DFT results

formula & case & functional & remark & reactive adsorption energy from the gas (negative if exothermic) [eV] \\
\hline
ClF$_3$ adsorbed on hydroxylated m-HfO$_2$($\bar{1}$11), 2.3 terminal + 2.3 bridging OH nm⁻² & coverage 0.76 per nm², reacted: split into F2Cl (on Hf) and F (on Hf), 1 Cl-F bond opened & RPBE-D3//r²SCAN+rVV10 & not checked against measurements; other products may be lower & -2.41 \\